{"formula": "As1 Au1 La1", "sg": "#194", "case": "silicon on the arsenic site (SiAs), 1 in 8", "xc": "mBEEF", "remark": "doubtful: it includes the strain energy of another functional's geometry", "energy of substitution [eV]": 0.37}